ordered HgSe0.8Te0.2 (space group I-4m2), -1% [001] uniaxial strain; Stillinger-Weber (force field); frequency of the lowest Γ-point optical mode (negative values denote imaginary frequencies) 33.17 cm-1
Zr3Si5C8 (space group P3m1), +2% uniaxial strain along [0001], other dimensions held; HSE; calculated smallest direct gap 1.510 eV
Hf3WO8 (space group Cmmm), biaxially strained by -1% in the (001) plane; GGA-PBE; mean atomic volume 12.3 A^3/atom
α-CsPbI3 (space group Pm-3m); WC; calculated smallest direct gap 1.334 eV
VFeS2F2 (space group Pmm2), pressure: 8 GPa; LDA; total magnetic moment per atom 0.00 μ_B/atom
MgInGe (space group F-43m); GGA-PBEsol; mean atomic volume 23.8 A^3/atom
BiInGa2O6 (space group R3); GGA-PBEsol; electron effective mass m* 0.56 m_0
In3GaAl2P6 (space group P3m1); GGA-PBEsol; hole effective mass m_h* harmonically averaged over directions 0.252 m_0; Hill shear modulus 38.43 GPa; isotropic Young's modulus in the Voigt–Reuss–Hill (VRH) scheme 98.47 GPa; elastic constant C11 132.1 GPa; elastic constant C12 48.45 GPa
Na4CaCS (space group P-6m2), [11-20]–[0001] shear strain: +1.5%; GGA-PBEsol (remark: doubtful); average DOS within approximately ±0.2 eV of the Fermi level 0.127 states/eV per atom
Pb3ZrNb2O9 (space group P4/mmm), biaxially strained by -2% in the (001) plane; LAK; average DOS within approximately ±0.4 eV of the Fermi level 0.279 states/eV per atom
SnI4 (space group P-43m); PET-OMat-S+D3(BJ) (machine-learned potential); Hill shear modulus 4.42 GPa; isotropic Young's modulus in the Voigt–Reuss–Hill (VRH) scheme 10.19 GPa; elastic constant C11 9.69 GPa; elastic constant C12 2.46 GPa; elastic constant C44 5.07 GPa; isotropic Poisson ratio (VRH) 0.151
Sc2InN3 (space group C2/m), 39% unlike-species pairs, C2/m ordering; WC; calculated band gap 0.82 eV